SiGeN2O [Cc] | DFT-r2SCAN | energy relative to the composition-weighted average of Ge₂N₂O and Si₂N₂O in their Cmc21 forms 1.668 meV per atom